* Co3CuNb2 [#166]: r2SCAN meta-GGA Poisson's ratio (Hill average) 0.300, longitudinal speed of sound in a polycrystal 6.415 km/s, transverse speed of sound in a polycrystal 3.430 km/s, elastic Debye temperature 489.3 K